Computed values

surface reaction MoF5* + Si* → MoF4* + SiF* on tetragonal MoSi2(110) with a mixed Mo/Si surface termination by rev-vdW-DF2 (remark: a much lower path may exist) -> transition-state Mo–F bond length for the bond being broken 1.99 Å, transition-state F–Si distance for the bond being formed 2.37 Å, imaginary frequency of the transition state (magnitude, rigid slab) 87 1/cm, net Bader charge of the adsorbate at the transition state -1.20 e, ΔZPE‡ (forward) -0.02 eV
the reaction Mo(PF3)* → Mo* + PF3* on Si-terminated Mo5Si3(110) by rev-vdW-DF2 -> transition-state Mo–F bond length for the bond being broken 3.79 Å, imaginary frequency of the transition state (magnitude, rigid slab) 45 1/cm, net Bader charge of the adsorbate at the transition state -0.11 e, ΔZPE‡ (forward) 0.00 eV
elementary step MoF5* → MoF4* + F* on CO-covered Mo(110) with 10.7 preadsorbed CO per nm², simulation cell of 1.12 nm² in the surface plane by rev-vdW-DF2 -> transition-state Mo–F bond length for the bond being broken 2.81 Å, imaginary frequency of the transition state (magnitude, rigid slab) 40 1/cm, net Bader charge of the adsorbate at the transition state -0.25 e, ΔZPE‡ (forward) 0.00 eV